DFT results

Formula, Symmetry, System, Functional, Remark, Result, experiment
Sb4SSe3Te2, R3m, -, r2SCAN+D3(BJ), -, hole mass (harmonic mean over directions) 0.507 m_e, -
C24H14N2O2Se2, "P21/c, No. 14", -, revTPSS, doubtful, hole mass (harmonic mean over directions) 4.356 m_e, -
AgCN (silver cyanide), "R3m, No. 160", ε_biax = -0.5% in the (11-20) plane, rev-vdW-DF2, -, calculated smallest direct gap 3.451 eV, -
Er2NO, "R-3m, No. 166", -, DFT-PBEsol, "not the ground state; doubtful: the run may have ended in a false, metastable or unconverged electronic or spin state", density of states within about 0.2 eV of the Fermi level 3.299 states/eV per atom; mean Fermi velocity 0.401 10⁵ m/s; spin polarisation near the Fermi level -97.76 %; largest spin moment on one atom 2.558 μB, -
NbRu5CoAl5, "I-4m2, No. 119", -, hybrid DFT (HSE06), -, calculated band gap 0.0 eV, -
BaZnInGa2, "Imm2, No. 44", -, hybrid DFT (HSE06), -, density of states within about 0.2 eV of the Fermi level 0.296 states/eV per atom; shear modulus (Hill average) 32.67 GPa; Young's modulus (Hill average) 79.22 GPa; Poisson's ratio (Hill average) 0.212; longitudinal speed of sound in a polycrystal 3.771 km/s; transverse speed of sound in a polycrystal 2.279 km/s, -
Cu2ZnO4, "I41/a, No. 88", constrained to the Ag2ZnO4 lattice, DFT (r2SCAN), -, calculated band gap 0.4 eV, -
Xe (xenon), "Im-3m, No. 229", pressure: 1 GPa, HISS, -, calculated band gap 7.9 eV, "Xe (solid): band gap = 9.3 eV (solid, at zero pressure)"
HfTi3O8, C222, -, hybrid DFT (HSE06), -, calculated band gap 3.7 eV, -
NbNiPd, "Pmmn, No. 59", -, DFT (r2SCAN), -, formation energy -0.3 eV per atom, -
Co2TaSi2, "I4/mmm, No. 139", -, SG4, -, density of states within about 0.2 eV of the Fermi level 0.468 states/eV per atom, -
Pb2SeBr2, "R-3m, No. 166", uniaxial strain ∥ [1-100]: -2.4%, rev-vdW-DF2, -, mean electron effective mass 0.26 electron masses, -
AuGaTe2, "I-42d, No. 122", -, hybrid DFT (HSE06), -, calculated smallest direct gap 0.267 eV, -
Ca2RhZnO6, C2/m, -, DFT-PBEsol, -, net magnetic moment 0.3 μB per atom, -
Ge2Sn4Se5Te, "P3m1, No. 156", -, DFT (r2SCAN), -, volume 27 Å³ per atom, -
CdSn2S3, "I4/mmm, No. 139", atomic ordering with I4/mmm symmetry, r2SCAN+rVV10, -, density of states within about 0.4 eV of the Fermi level 0.063 states/eV per atom, -
ordered MnS0.75Se0.25, "P3m1, No. 156", -, SevenNet-l3i5 (machine-learned potential), -, volume 23 Å³ per atom, -
Nb2Se3, P21/m, +1.5% shear strain between [001] and [010], DFT (r2SCAN), -, mean distance to the nearest neighbour 2.575 Å; shortest distance from Se to its first shell of neighbours 2.515 Å; longest distance from Se to its first shell of neighbours 3.033 Å, -
Rb3CrTe4, "I-43m, No. 217", -, SevenNet-l3i5 (machine-learned potential), without LO-TO splitting, highest zone-center phonon frequency 259 cm⁻¹, -
BaLa2CuS5, "I4/mcm, No. 140", -, DFT (r2SCAN), -, volume 24 Å³ per atom, -
Ni6CuAgIn4, I4/mmm, -, BEEF-vdW, -, density of states within about 0.4 eV of the Fermi level 0.588 states/eV per atom, -
NaLi2LaBi2, P-3m1, -, hybrid DFT (HSE06), -, volume 26 Å³ per atom, -
HfZr5C3N3, "Cm, No. 8", ε_biax = -2.4% in the (001) plane, DFT-PBEsol, -, volume 12 Å³ per atom, -
Pb6CdS7, I4/mmm, "+1% biaxial strain in the (001) plane, other dimensions held", DFT-PBEsol, -, "energy relative to the unstrained cell 2.135 meV/atom; mean in-plane stress, positive in tension 1.442 GPa", -
InSeCl7, "P1, No. 1", -, DFT (LDA), -, calculated band gap 2.6 eV, -
Pt4NiAg, P4/mmm, spins alternating (100) planes, DFT (r2SCAN), -, volume 15 Å³ per atom, -
SnTi3C2Se2, P3m1, at 2 GPa, SevenNet-0 (machine-learned potential), -, volume 15 Å³ per atom, -
ZrSi7C3Ge5, "R3m, No. 160", -, DFT-PBEsol, -, formation energy 0.2 eV per atom, -
CuCoP2O7, "C2, No. 5", pressure: 16 GPa, DFT (LDA), "doubtful: the run may have ended in a false, metastable or unconverged electronic or spin state", largest spin moment on one atom 2.603 μB, -
USbAsO6, -, "sheet, +3% biaxial strain in its plane", PET-OMat-S (machine-learned potential), -, "energy relative to the unstrained cell 9.293 meV/atom; mean in-plane stress, positive in tension 1.513 N/m", -
TaTiIr10, "Pmmm, No. 47", ε_biax = -2% in the (001) plane, DFT-PBEsol, -, volume 14 Å³ per atom, -
AgCu, "R-3m, No. 166", -, SCAN+rVV10, -, volume 14 Å³ per atom, -